Relaxed structures from a DFT study of the etch step (*CH2)SiF3 + HF(g) + H2O(g) → *CH3 + H2O(g) + SiF4(g) (HF breaking the last Si-C back bond, with H2O as the proton's relay) on α-cristobalite SiO2(101) with 4.9 single silanols per nm²

They can include metastable forms, forms that only their symmetry keeps from distorting, and reference structures, such as a clean host or a free molecule. Many lattices were held, and may come from another functional. Learned potentials proposed many of the starting structures, and made any amorphous part.

A slab (1 C, 4 F, 20 H, 64 O and 33 Si atoms), relaxed in r2SCAN+rVV10 with the first 40 atoms held:
122
Lattice="12.8567 0 0 -2.0524 12.6918 0 0 0 25" pbc="T T F"
H 7.08 2.814 6
H 3.353 5.987 6
H -0.375 9.16 6
H 8.755 12.333 6
H 1.73 0.184 6.474
H 10.859 3.357 6.474
H 7.132 6.53 6.474
H 3.405 9.703 6.474
O 5.86 1.102 7.332
O 2.133 4.275 7.332
O 11.262 7.448 7.332
O 7.535 10.621 7.332
Si 6.589 2.542 7.355
Si 2.862 5.715 7.355
Si -0.866 8.888 7.355
Si 8.264 12.061 7.355
Si 2.254 0.295 7.843
O 9.267 0.518 7.774
Si 11.383 3.467 7.843
O 5.539 3.691 7.774
Si 7.656 6.64 7.843
O 1.812 6.864 7.774
Si 3.929 9.813 7.843
O 10.941 10.037 7.774
O 0 2.816 7.898
O 9.129 5.989 7.898
O 5.402 9.162 7.898
O 1.675 12.335 7.898
Si 5.232 0.017 8.345
O 2.383 1.84 8.29
Si 1.505 3.19 8.345
O 11.512 5.013 8.29
Si 10.634 6.363 8.345
O 7.785 8.186 8.29
Si 6.907 9.536 8.345
O 4.058 11.358 8.29
O 7.806 2.577 8.414
O 4.078 5.75 8.414
O 0.351 8.923 8.414
O 9.481 12.096 8.414
Si 9.109 1.722 8.849
Si 5.378 4.89 8.849
O 10.409 2.679 8.864
O 6.678 5.85 8.866
Si 1.651 8.066 8.857
O 2.956 9.019 8.866
Si 10.776 11.237 8.851
O -0.774 12.188 8.867
O 5.244 0.639 9.836
O 1.534 3.839 9.819
O 10.671 7.012 9.82
O 6.908 10.174 9.829
O 8.944 1.151 10.35
O 5.19 4.283 10.335
O 10.526 10.658 10.338
O 1.469 7.506 10.364
O 0.137 2.123 11.228
O 9.19 5.344 11.197
Si 4.593 0.395 11.295
Si 0.878 3.564 11.262
Si 9.989 6.751 11.252
O 5.474 8.541 11.3
Si 6.267 9.957 11.289
O 1.755 11.671 11.27
O 3.583 1.611 11.64
O -0.173 4.745 11.6
O 8.969 7.955 11.59
O 5.265 11.164 11.656
Si 9.445 1.384 11.873
Si 5.685 4.497 11.86
Si 1.926 7.693 11.909
Si 11.065 10.825 11.856
O -0.325 10.171 11.975
O 10.908 0.756 12.126
O 7.16 3.893 12.106
O 3.405 7.075 12.145
O 9.572 2.953 12.239
O 5.806 6.075 12.19
Si 8.699 4.305 12.347
O 2.04 9.246 12.339
O -1.647 12.382 12.259
O 5.766 0.431 12.412
Si 12.466 1.09 12.371
O 2.041 3.617 12.383
O 11.141 6.744 12.39
Si 4.957 7.431 12.356
O 7.449 9.965 12.394
Si 1.179 10.623 12.374
Si -0.394 5.876 12.741
Si 8.75 9.072 12.744
O 8.382 0.636 12.827
Si 3.356 2.753 12.77
O 4.64 3.742 12.835
O 0.877 6.87 12.826
O 10.04 10.041 12.841
Si 5.067 12.314 12.796
O -0.149 1.777 13.829
O 8.905 5.017 13.801
O 1.276 11.375 13.79
O 5.17 7.999 13.885
O 8.36 8.334 14.148
H 0.755 1.715 14.175
O 2.98 2.112 14.21
H 9.796 4.942 14.175
O -0.731 5.159 14.167
H 6.09 8.124 14.171
H -0.375 4.273 14.307
H 8.718 7.449 14.292
H 4.172 10.737 14.415
C 4.887 11.566 14.473
H 3.561 1.446 14.603
H 1.521 10.917 14.618
H 5.857 11.14 14.762
H 3.794 7.932 14.933
O 2.894 7.977 15.326
F 4.899 0.488 15.609
H 2.508 9.303 15.758
Si 4.34 12.677 15.807
F 7.275 1.293 15.862
H 2.819 7.262 15.964
F 2.249 10.238 15.962
F 4.419 12.014 17.231

A slab (1 C, 4 F, 20 H, 64 O and 33 Si atoms), relaxed in r2SCAN+rVV10 with the first 40 atoms held:
122
Lattice="12.8567 0 0 -2.0524 12.6918 0 0 0 25" pbc="T T F"
H 7.08 2.814 6
H 3.353 5.987 6
H -0.375 9.16 6
H 8.755 12.333 6
H 1.73 0.184 6.474
H 10.859 3.357 6.474
H 7.132 6.53 6.474
H 3.405 9.703 6.474
O 5.86 1.102 7.332
O 2.133 4.275 7.332
O 11.262 7.448 7.332
O 7.535 10.621 7.332
Si 6.589 2.542 7.355
Si 2.862 5.715 7.355
Si -0.866 8.888 7.355
Si 8.264 12.061 7.355
Si 2.254 0.295 7.843
O 9.267 0.518 7.774
Si 11.383 3.467 7.843
O 5.539 3.691 7.774
Si 7.656 6.64 7.843
O 1.812 6.864 7.774
Si 3.929 9.813 7.843
O 10.941 10.037 7.774
O 0 2.816 7.898
O 9.129 5.989 7.898
O 5.402 9.162 7.898
O 1.675 12.335 7.898
Si 5.232 0.017 8.345
O 2.383 1.84 8.29
Si 1.505 3.19 8.345
O 11.512 5.013 8.29
Si 10.634 6.363 8.345
O 7.785 8.186 8.29
Si 6.907 9.536 8.345
O 4.058 11.358 8.29
O 7.806 2.577 8.414
O 4.078 5.75 8.414
O 0.351 8.923 8.414
O 9.481 12.096 8.414
Si 9.109 1.722 8.847
Si 5.38 4.894 8.849
Si 1.647 8.061 8.847
O 10.41 2.678 8.864
O 6.68 5.851 8.865
O 2.952 9.016 8.868
Si 10.778 11.238 8.853
O -0.774 12.191 8.867
O 1.551 3.845 9.815
O 10.682 7.018 9.817
O 6.915 10.171 9.83
O 5.217 0.622 9.851
O 8.931 1.158 10.346
O 5.212 4.313 10.348
O 1.436 7.426 10.319
O 10.552 10.669 10.347
O 0.181 2.127 11.233
O 9.227 5.349 11.206
Si 4.63 0.405 11.347
Si 0.91 3.571 11.261
Si 10.017 6.761 11.256
O 5.459 8.565 11.305
Si 6.276 9.967 11.295
O 1.75 11.709 11.385
O -0.152 4.743 11.6
O 8.998 7.959 11.605
O 3.629 1.629 11.718
O 5.297 11.187 11.663
Si 1.945 7.64 11.837
Si 9.461 1.385 11.859
Si 5.725 4.556 11.865
Si 11.093 10.829 11.867
O -0.303 10.171 12.002
O 10.932 0.754 12.058
O 7.186 3.922 12.116
O 3.417 7.005 12.053
O 9.602 2.955 12.228
O 5.859 6.131 12.203
O 2.086 9.204 12.175
Si 12.477 1.087 12.349
Si 4.937 7.447 12.35
O -1.618 12.389 12.28
O 5.825 0.442 12.43
O 2.078 3.647 12.376
Si 8.732 4.307 12.35
O 11.178 6.753 12.387
O 7.464 9.952 12.394
Si 1.223 10.558 12.399
Si -0.366 5.876 12.737
O 8.429 0.646 12.841
Si 3.411 2.817 12.783
O 4.663 3.836 12.848
O 0.915 6.867 12.83
Si 8.772 9.077 12.756
O 10.055 10.059 12.845
Si 5.115 12.312 12.838
O -0.185 1.785 13.817
O 8.946 5.005 13.812
O 5.009 8.021 13.882
O 1.385 11.048 13.923
H -0.42 4.224 14.239
H 9.851 4.971 14.156
O -0.686 5.15 14.164
H 5.894 8.173 14.243
O 8.424 8.352 14.172
H 0.648 1.569 14.255
O 3.147 2.166 14.257
H 8.727 7.443 14.287
H 1.782 10.379 14.522
C 5.02 11.546 14.503
H 5.797 10.781 14.595
H 4.05 11.088 14.699
H 3.443 8.68 14.836
H 3.079 2.792 14.985
F 6.094 2 15.076
H 2.062 8.195 15.3
O 2.627 8.975 15.277
H 5.218 12.289 15.279
F 4.577 0.213 16.165
Si 5.318 1.566 16.358
F 4.288 2.687 16.753
F 6.341 1.423 17.532

A slab (1 C, 4 F, 20 H, 64 O and 33 Si atoms), relaxed in r2SCAN+rVV10 with the first 40 atoms held:
122
Lattice="12.8567 0 0 -2.0524 12.6918 0 0 0 25" pbc="T T F"
H 7.08 2.814 6
H 3.353 5.987 6
H -0.375 9.16 6
H 8.755 12.333 6
H 1.73 0.184 6.474
H 10.859 3.357 6.474
H 7.132 6.53 6.474
H 3.405 9.703 6.474
O 5.86 1.102 7.332
O 2.133 4.275 7.332
O 11.262 7.448 7.332
O 7.535 10.621 7.332
Si 6.589 2.542 7.355
Si 2.862 5.715 7.355
Si -0.866 8.888 7.355
Si 8.264 12.061 7.355
Si 2.254 0.295 7.843
O 9.267 0.518 7.774
Si 11.383 3.467 7.843
O 5.539 3.691 7.774
Si 7.656 6.64 7.843
O 1.812 6.864 7.774
Si 3.929 9.813 7.843
O 10.941 10.037 7.774
O 0 2.816 7.898
O 9.129 5.989 7.898
O 5.402 9.162 7.898
O 1.675 12.335 7.898
Si 5.232 0.017 8.345
O 2.383 1.84 8.29
Si 1.505 3.19 8.345
O 11.512 5.013 8.29
Si 10.634 6.363 8.345
O 7.785 8.186 8.29
Si 6.907 9.536 8.345
O 4.058 11.358 8.29
O 7.806 2.577 8.414
O 4.078 5.75 8.414
O 0.351 8.923 8.414
O 9.481 12.096 8.414
Si 5.373 4.891 8.848
Si 1.653 8.066 8.848
Si 10.777 11.234 8.848
Si 9.109 1.725 8.852
O 10.413 2.674 8.866
O 6.68 5.843 8.866
O 2.953 9.026 8.865
O -0.775 12.189 8.87
O 5.249 0.634 9.839
O 1.507 3.829 9.827
O 10.704 6.995 9.827
O 6.936 10.176 9.827
O 5.134 4.297 10.329
O 1.478 7.478 10.337
O 10.544 10.63 10.328
O 8.941 1.186 10.37
O 9.253 5.301 11.189
Si 4.627 0.411 11.31
O 0.184 2.142 11.329
Si 0.908 3.598 11.305
Si 10.047 6.712 11.269
O 5.525 8.498 11.26
Si 6.309 9.911 11.287
O 1.769 11.7 11.329
O 9.009 7.911 11.591
O 3.63 1.626 11.665
O -0.133 4.767 11.681
O 5.305 11.124 11.654
Si 5.705 4.492 11.831
Si 11.08 10.788 11.844
Si 9.447 1.392 11.893
O 7.174 3.835 11.936
Si 1.988 7.679 11.861
O -0.303 10.145 11.987
O 10.914 0.755 12.125
O 3.459 7.051 12.072
O 5.86 6.056 12.197
O 2.11 9.247 12.243
O -1.636 12.352 12.227
Si 8.669 4.303 12.326
O 5.82 0.412 12.406
Si 12.477 1.052 12.376
O 9.552 2.939 12.355
O 2.111 3.647 12.377
O 11.175 6.712 12.425
Si 5.002 7.417 12.359
O 7.49 9.921 12.393
Si 1.211 10.582 12.351
Si 8.787 9.017 12.75
Si 3.406 2.779 12.787
Si -0.321 5.914 12.828
O 0.935 6.933 12.817
O 10.066 10.013 12.84
Si 5.102 12.267 12.785
O 8.422 0.589 12.855
O 4.711 3.732 12.856
O 8.713 5.102 13.735
O 1.34 11.243 13.837
O -0.214 1.604 13.911
O 5.178 8.029 13.851
H 0.68 1.817 14.222
O 3.011 2.137 14.225
H 8.689 7.34 14.214
H 6.08 8.058 14.198
O 8.448 8.277 14.158
O -0.382 5.314 14.312
H 4.069 10.795 14.415
H 9.226 4.73 14.483
C 4.895 11.516 14.461
H 0.98 10.743 14.575
H 3.667 1.596 14.681
H 11.674 4.948 14.72
H 5.803 10.949 14.706
H 11.322 1.66 15.008
H 9.807 1.392 15.423
F 5.349 0.911 15.513
H 10.426 3.196 15.642
F 10.324 4.23 15.593
O 10.611 1.873 15.659
Si 6.628 0.013 15.79
F 7.843 1.023 15.951
F 4.349 12.046 17.2

A slab (1 C, 4 F, 20 H, 64 O and 33 Si atoms), relaxed in r2SCAN+rVV10 with the first 40 atoms held:
122
Lattice="12.8567 0 0 -2.0524 12.6918 0 0 0 25" pbc="T T F"
H 7.08 2.814 6
H 3.353 5.987 6
H -0.375 9.16 6
H 8.755 12.333 6
H 1.73 0.184 6.474
H 10.859 3.357 6.474
H 7.132 6.53 6.474
H 3.405 9.703 6.474
O 5.86 1.102 7.332
O 2.133 4.275 7.332
O 11.262 7.448 7.332
O 7.535 10.621 7.332
Si 6.589 2.542 7.355
Si 2.862 5.715 7.355
Si -0.866 8.888 7.355
Si 8.264 12.061 7.355
Si 2.254 0.295 7.843
O 9.267 0.518 7.774
Si 11.383 3.467 7.843
O 5.539 3.691 7.774
Si 7.656 6.64 7.843
O 1.812 6.864 7.774
Si 3.929 9.813 7.843
O 10.941 10.037 7.774
O 0 2.816 7.898
O 9.129 5.989 7.898
O 5.402 9.162 7.898
O 1.675 12.335 7.898
Si 5.232 0.017 8.345
O 2.383 1.84 8.29
Si 1.505 3.19 8.345
O 11.512 5.013 8.29
Si 10.634 6.363 8.345
O 7.785 8.186 8.29
Si 6.907 9.536 8.345
O 4.058 11.358 8.29
O 7.806 2.577 8.414
O 4.078 5.75 8.414
O 0.351 8.923 8.414
O 9.481 12.096 8.414
Si 5.372 4.89 8.85
Si 10.775 11.234 8.848
Si 9.109 1.725 8.853
O 10.413 2.675 8.865
O 6.679 5.841 8.867
Si 1.654 8.068 8.85
O 2.953 9.027 8.864
O -0.774 12.187 8.87
O 5.279 0.632 9.837
O 1.506 3.823 9.83
O 10.695 6.989 9.83
O 6.92 10.18 9.824
O 5.12 4.294 10.329
O 10.53 10.632 10.327
O 8.948 1.191 10.373
O 1.485 7.506 10.352
O 9.217 5.309 11.19
Si 4.619 0.394 11.284
O 0.146 2.154 11.327
Si 0.89 3.6 11.302
Si 10.023 6.715 11.269
O 5.503 8.494 11.25
Si 6.285 9.911 11.279
O 1.742 11.692 11.268
O 3.611 1.61 11.604
O 8.995 7.922 11.584
O -0.131 4.788 11.668
O 5.278 11.121 11.653
Si 5.669 4.481 11.84
Si 11.047 10.796 11.848
Si 9.422 1.403 11.908
Si 1.966 7.71 11.885
O 7.142 3.836 11.95
O -0.331 10.161 11.994
O 3.436 7.092 12.126
O 10.887 0.774 12.173
O 5.811 6.044 12.211
O -1.669 12.363 12.225
Si 8.637 4.313 12.333
O 2.075 9.278 12.291
Si 1.179 10.617 12.332
O 5.765 0.375 12.429
Si 12.454 1.067 12.389
O 9.522 2.953 12.361
O 2.092 3.63 12.382
O 11.146 6.705 12.431
Si 4.992 7.428 12.37
O 7.463 9.918 12.382
Si 3.38 2.733 12.75
O 8.37 0.604 12.841
Si -0.34 5.922 12.824
O 0.903 6.957 12.821
Si 8.759 9.022 12.751
O 10.04 10.016 12.843
Si 5.071 12.255 12.797
O 4.671 3.7 12.851
O 8.675 5.119 13.737
O 1.291 11.37 13.785
O -0.169 1.626 13.914
O 5.229 8.051 13.852
O 8.406 8.258 14.144
H 3.316 1.079 14.246
H 0.741 1.854 14.164
O 2.997 1.985 14.15
H 8.65 7.32 14.186
H 6.145 8.053 14.168
O -0.392 5.292 14.295
H 4.728 10.403 14.357
H 9.205 4.77 14.486
C 4.915 11.48 14.474
H 1.004 10.867 14.553
H 11.643 5.03 14.744
F 7.727 11.291 14.971
H 4.034 11.9 14.976
H 11.531 1.857 15.133
F 10.309 4.38 15.617
Si 6.335 11.709 15.582
H 10.552 3.359 15.734
H 10.141 1.513 15.823
O 10.904 2.108 15.854
F 8.565 0.554 15.978
F 6.171 10.935 16.944

A slab (1 C, 4 F, 20 H, 64 O and 33 Si atoms), relaxed in r2SCAN+rVV10 with the first 40 atoms held:
122
Lattice="12.8567 0 0 -2.0524 12.6918 0 0 0 25" pbc="T T F"
H 7.08 2.814 6
H 3.353 5.987 6
H -0.375 9.16 6
H 8.755 12.333 6
H 1.73 0.184 6.474
H 10.859 3.357 6.474
H 7.132 6.53 6.474
H 3.405 9.703 6.474
O 5.86 1.102 7.332
O 2.133 4.275 7.332
O 11.262 7.448 7.332
O 7.535 10.621 7.332
Si 6.589 2.542 7.355
Si 2.862 5.715 7.355
Si -0.866 8.888 7.355
Si 8.264 12.061 7.355
Si 2.254 0.295 7.843
O 9.267 0.518 7.774
Si 11.383 3.467 7.843
O 5.539 3.691 7.774
Si 7.656 6.64 7.843
O 1.812 6.864 7.774
Si 3.929 9.813 7.843
O 10.941 10.037 7.774
O 0 2.816 7.898
O 9.129 5.989 7.898
O 5.402 9.162 7.898
O 1.675 12.335 7.898
Si 5.232 0.017 8.345
O 2.383 1.84 8.29
Si 1.505 3.19 8.345
O 11.512 5.013 8.29
Si 10.634 6.363 8.345
O 7.785 8.186 8.29
Si 6.907 9.536 8.345
O 4.058 11.358 8.29
O 7.806 2.577 8.414
O 4.078 5.75 8.414
O 0.351 8.923 8.414
O 9.481 12.096 8.414
Si 9.11 1.722 8.849
Si 5.378 4.89 8.849
O 10.408 2.68 8.864
O 6.677 5.851 8.867
Si 1.651 8.067 8.857
O 2.957 9.019 8.866
Si 10.776 11.237 8.851
O -0.774 12.187 8.867
O 5.244 0.636 9.838
O 1.533 3.839 9.819
O 10.669 7.013 9.82
O 6.907 10.174 9.829
O 8.949 1.147 10.348
O 5.192 4.281 10.334
O 10.525 10.657 10.337
O 1.469 7.507 10.364
O 0.134 2.125 11.229
O 9.184 5.351 11.2
Si 4.592 0.392 11.296
Si 0.877 3.565 11.262
Si 9.987 6.756 11.253
O 5.472 8.543 11.301
Si 6.265 9.96 11.289
O 1.752 11.67 11.272
O 3.582 1.609 11.639
O -0.172 4.747 11.6
O 8.97 7.962 11.59
O 5.264 11.168 11.655
Si 9.447 1.387 11.872
Si 5.685 4.496 11.86
Si 1.925 7.693 11.909
Si 11.065 10.826 11.855
O -0.327 10.17 11.974
O 10.908 0.757 12.136
O 7.159 3.894 12.113
O 3.404 7.076 12.146
O 9.575 2.957 12.228
O 5.804 6.076 12.188
Si 8.699 4.306 12.348
O 2.039 9.246 12.341
O -1.646 12.384 12.255
O 5.762 0.426 12.418
Si 12.467 1.091 12.373
O 2.041 3.616 12.382
O 11.139 6.746 12.39
Si 4.956 7.432 12.356
O 7.446 9.968 12.395
Si 1.176 10.622 12.376
Si -0.397 5.879 12.74
Si 8.749 9.078 12.744
O 8.378 0.644 12.823
Si 3.355 2.751 12.768
O 4.638 3.741 12.833
O 0.876 6.871 12.826
O 10.038 10.048 12.842
Si 5.069 12.316 12.797
O -0.139 1.776 13.83
O 8.912 5.007 13.806
O 1.267 11.371 13.795
O 5.173 7.999 13.885
O 8.359 8.343 14.148
H 0.769 1.719 14.167
O 2.98 2.11 14.209
H 9.808 4.937 14.167
O -0.738 5.163 14.165
H 6.094 8.125 14.167
H -0.363 4.287 14.318
H 8.731 7.466 14.304
H 4.23 10.717 14.435
C 4.915 11.571 14.479
H 3.558 1.439 14.596
H 1.534 10.912 14.616
H 5.903 11.186 14.762
H 3.822 7.921 14.955
O 2.941 7.958 15.391
F 4.897 0.469 15.602
F 7.259 1.314 15.846
H 2.543 9.293 15.774
Si 4.346 12.684 15.804
F 2.279 10.233 15.951
H 2.926 7.28 16.073
F 4.433 12.037 17.236

A slab (1 C, 4 F, 20 H, 64 O and 33 Si atoms), relaxed in r2SCAN+rVV10 with the first 40 atoms held:
122
Lattice="12.8567 0 0 -2.0524 12.6918 0 0 0 25" pbc="T T F"
H 7.08 2.814 6
H 3.353 5.987 6
H -0.375 9.16 6
H 8.755 12.333 6
H 1.73 0.184 6.474
H 10.859 3.357 6.474
H 7.132 6.53 6.474
H 3.405 9.703 6.474
O 5.86 1.102 7.332
O 2.133 4.275 7.332
O 11.262 7.448 7.332
O 7.535 10.621 7.332
Si 6.589 2.542 7.355
Si 2.862 5.715 7.355
Si -0.866 8.888 7.355
Si 8.264 12.061 7.355
Si 2.254 0.295 7.843
O 9.267 0.518 7.774
Si 11.383 3.467 7.843
O 5.539 3.691 7.774
Si 7.656 6.64 7.843
O 1.812 6.864 7.774
Si 3.929 9.813 7.843
O 10.941 10.037 7.774
O 0 2.816 7.898
O 9.129 5.989 7.898
O 5.402 9.162 7.898
O 1.675 12.335 7.898
Si 5.232 0.017 8.345
O 2.383 1.84 8.29
Si 1.505 3.19 8.345
O 11.512 5.013 8.29
Si 10.634 6.363 8.345
O 7.785 8.186 8.29
Si 6.907 9.536 8.345
O 4.058 11.358 8.29
O 7.806 2.577 8.414
O 4.078 5.75 8.414
O 0.351 8.923 8.414
O 9.481 12.096 8.414
Si 9.11 1.722 8.849
Si 5.378 4.89 8.849
O 10.409 2.68 8.864
O 6.678 5.85 8.866
Si 1.651 8.066 8.857
O 2.956 9.019 8.866
Si 10.776 11.237 8.852
O -0.773 12.188 8.867
O 5.243 0.638 9.837
O 1.535 3.84 9.818
O 10.67 7.009 9.821
O 6.909 10.175 9.829
O 5.189 4.281 10.334
O 10.525 10.662 10.339
O 8.945 1.154 10.351
O 1.466 7.505 10.363
O 0.134 2.123 11.222
O 9.18 5.348 11.2
Si 4.589 0.396 11.294
Si 0.874 3.564 11.258
Si 9.986 6.752 11.253
O 5.467 8.544 11.294
Si 6.262 9.959 11.287
O 1.747 11.673 11.27
O 3.582 1.614 11.637
O -0.178 4.745 11.592
O 8.97 7.96 11.588
O 5.263 11.169 11.651
Si 9.441 1.389 11.876
Si 5.679 4.499 11.861
Si 1.921 7.693 11.909
Si 11.059 10.829 11.859
O -0.332 10.175 11.982
O 10.904 0.763 12.136
O 7.152 3.894 12.115
O 3.401 7.077 12.143
O 9.567 2.958 12.241
O 5.801 6.079 12.184
Si 8.691 4.308 12.35
O 2.033 9.247 12.335
O -1.654 12.387 12.266
O 5.76 0.429 12.414
Si 12.463 1.096 12.371
O 2.035 3.617 12.382
O 11.136 6.739 12.393
Si 4.952 7.434 12.351
O 7.441 9.963 12.395
Si 1.175 10.625 12.375
Si -0.397 5.871 12.738
Si 8.745 9.073 12.743
O 8.376 0.641 12.826
Si 3.35 2.754 12.768
O 4.63 3.749 12.835
O 0.872 6.868 12.825
O 10.032 10.047 12.843
Si 5.064 12.314 12.795
O -0.145 1.795 13.824
O 8.899 5.019 13.805
O 1.279 11.377 13.791
O 5.169 8.003 13.879
O 8.359 8.332 14.145
H 0.762 1.737 14.164
O 2.973 2.109 14.206
H 9.791 4.945 14.173
O -0.723 5.143 14.16
H 6.089 8.125 14.166
H -0.396 4.241 14.274
H 8.712 7.444 14.283
H 4.188 10.725 14.414
C 4.893 11.562 14.471
H 3.546 1.433 14.592
H 1.523 10.917 14.617
H 5.869 11.149 14.757
H 3.788 7.927 14.914
O 2.885 7.973 15.299
F 4.894 0.473 15.608
H 2.502 9.294 15.755
Si 4.339 12.672 15.805
F 7.264 1.294 15.853
H 2.777 7.221 15.889
F 2.249 10.229 15.963
F 4.425 12.011 17.229
